Computed values

According to r2SCAN, Co7Ga3 (C2/m) has a smallest interatomic separation of 2.420 Å.

According to PBEsol, Y₂IrNi (P2₁/m, #11) has a smallest interatomic separation of 2.538 Å.

At the r2SCAN level, Ir₃Se₂Te₄ (C2/m, #12) shows a smallest interatomic separation of 2.545 Å.

According to r2SCAN, CaIrO₄ (P2₁/c, #14) has a smallest interatomic separation of 1.834 Å.

According to r2SCAN, W4MoSi10 (C2/m) has a smallest interatomic separation of 2.575 Å.

At the r2SCAN level, VP4 (C2/m) shows a smallest interatomic separation of 2.210 Å.

According to HSE06, Li₃SbNi₂O₆ (C2/m, #12) has a smallest interatomic separation of 1.978 Å.

According to r2SCAN, TiNbCN (C2/m, #12) has a smallest interatomic separation of 2.103 Å.

According to r2SCAN, BaRuCoO₅ (C2/c, #15) (remark: doubtful) has a smallest interatomic separation of 1.846 Å.

According to HSE06, BeCdHgTe3 (Cm) has a smallest interatomic separation of 2.429 Å.

At the HSE06 level, ordered Cs₀.₄Li₀.₆At (C2/m, #12) shows a smallest interatomic separation of 2.801 Å.

At the r2SCAN level, V2NiSi2 (C2/m) shows a smallest interatomic separation of 2.156 Å.

At the r2SCAN level, Hf4Zr2CN5 (C2/m) shows a smallest interatomic separation of 2.251 Å.

According to HSE06, Ga2AlAs3 (Cc) has a smallest interatomic separation of 2.455 Å.

According to r2SCAN, Zr₃Ga₇ (C2/m, #12) has a smallest interatomic separation of 2.730 Å.

According to r2SCAN, Cs₂BaCd₂Te₄ (C2/m, #12) has a smallest interatomic separation of 2.784 Å.

At the r2SCAN level, SrPt₂As₂ (P2₁/c, #14) shows a smallest interatomic separation of 2.488 Å.

At the r2SCAN level, Hf₂Zr₂N₃ (C2/m, #12) shows a smallest interatomic separation of 2.212 Å.

At the HSE06 level, CsPdBr₃ (C2/m, #12) shows a smallest interatomic separation of 2.419 Å.

At the r2SCAN level, ScNiAl4 (P21/m) shows a smallest interatomic separation of 2.302 Å.

According to HSE06, AgBi₂O₃F (P2₁/m, #11) has a smallest interatomic separation of 2.108 Å.

According to r2SCAN, SrYCuS₃ (P2₁/m, #11) has a smallest interatomic separation of 2.333 Å.

At the HSE06 level, ordered Ga₂Se₁.₅Te₁.₅ (Cm, #8) shows a smallest interatomic separation of 2.351 Å.

At the r2SCAN level, Sc6SiSe5 (C2/m) shows a smallest interatomic separation of 2.593 Å.